Calculated properties

The band of the O-H stretch of hydrogen-bonded OH bonded to Ga and In (one mode per cell) at the reacting site before the step O-H* + MoO2Cl2 → O-MoO2Cl* + HCl on amorphous InGaZnO4 surface with 6.9 OH groups per nm² (1.2 nm² supercell) was studied in rev-vdW-DF2 (remark: such values missed their lab check in r2SCAN+rVV10; one small patch, and a learned potential made the glass), where its harmonic normal-mode frequency equals 3225 cm-1.
Within PBEsol, the band of the rock of NH2 bonded to Si (mixed with the antisymmetric Si-N stretch of NH bonded to two Si; 3 modes per cell) at the reacting site before the step N-H* + Hf(OMe)4 → N-Hf(OMe)3* + MeOH on β-Si3N4(0001) with 6.0 NH2/nm² and 6.0 NH/nm² (1.5 nm² supercell) (remark: such values missed their lab check in r2SCAN+rVV10; less sure, as it couples to atoms that were held) is found to have an intensity-weighted centroid of the harmonic frequencies of 891 cm-1.
The band of the bend of CH bonded to two C and Ru (the 5th highest in wavenumber of 6 such; 2 modes per cell) at the reacting site after the step RuCp2 → Ru(C5H5)* + C5H5* on bare molybdenum (110) substrate (1.1 nm² supercell) was studied in rev-vdW-DF2 (remark: such values missed their lab check in r2SCAN+rVV10; the product may have lower forms), where its intensity-weighted centroid of the harmonic frequencies equals 855 cm-1.
The band of the bend of OH bonded to Mg and Si (one mode per cell) at the reacting site after the step O-SiMe3* + MgCp2 → O-Mg(C5H5)* + Si(C5H5)Me3 (earlier: SiMe3(NMe2) binds at O-H and loses NMe2 as HNMe2) on α-cristobalite SiO2(101) with 4.9 single silanols per nm² (1.6 nm² cell) was studied in r²SCAN+rVV10 (remark: such values missed their lab check in r2SCAN+rVV10; the product may have lower forms), where its harmonic normal-mode frequency equals 994 cm-1.